| Compound | System | Functional | Remark | E_a (forward) [eV] | E_a,rev [eV] |
|---|---|---|---|---|---|
| threefold-coordinated As with a dangling bond, bonded to one As, one Ga and one In, near the interface of Al2O3 on the As-terminated In0.5Ga0.5As(001) surface | 1.4 Å into the In0.5Ga0.5As from interface 2, the lower As-terminated (001) face of In0.5Ga0.5As against Al2O3, total charge 0, reaction: among the atoms of As-H + HCl, a step that breaks As-H, As-H and Ga-As and forms As-As and H-H | RPBE | one path at one site in one model; a more direct path may be much lower; not checked against measurements | 1.49 | 0.77 |